LAK on r2SCAN geometries gives an O atom (bonded to 1 In, 1 Ga and 1 Zn at 1.84 to 2.08 Å) in reduced-density amorphous InGaZnO$_{4}$ (ρ = 5.24 g cm⁻³) (defect-free, quenched sample 8) (remark: such values missed their lab check; a learned potential made the glass) a ¹⁷O quadrupolar coupling constant C_Q of 4.89 MHz.